Calculated properties

According to MACE-MPA-0 (machine-learned potential), R8 Ge [R-3] has a ΔE relative to the 2H diamond structure of 135.9 meV atom⁻¹.
According to TPSS, open-framework Si (Si24) [Cmcm] (remark: doubtful: it includes the strain energy of another functional's geometry) has a ΔE relative to the 2H diamond structure of 75.78 meV atom⁻¹.